r2SCAN+rVV10 gives a vacuum-separated HfO2 (-111) slab containing 6 cation layers and constructed from the monoclinic structure (space group P21/c) (bare, doped with 2 N for O and 1 O vacancy per 44 Å² cell, dopants in the second cation layer) (remark: not checked against measurements; includes a move of the O vacancy to the surface) a d_min(N–N) of 3.31 Å, a shortest N–V_O distance of 2.96 Å and an average change in bond vectors far from the dopants of 0.05 Å.